At the LDA level, BaTiF6 in Fm-3m shows a V/N of 21 Å3/atom.

According to MS1, Ti<sub>7</sub>AlN<sub>2</sub> in Fm-3m has a V/N of 14 Å3/atom.

At the PET-OMat-S (machine-learned potential) level, Pt2Si in P-62m shows a formation enthalpy of -0.6 eV atom⁻¹. Experimentally, Pt2Si (I4/mmm) has a formation enthalpy of -213 kJ/mol (298 K).

At the PET-MAD-S 1.6 (machine-learned potential) level, Pb<sub>4</sub>SnS<sub>4</sub>Se in R-3m (-1% biaxial strain parallel to (0001)) shows an energy difference ΔE with respect to the unstrained lattice of 1.182 meV atom⁻¹ and a mean in-plane stress σ<sub>∥</sub> (positive = tensile) of -0.700 GPa.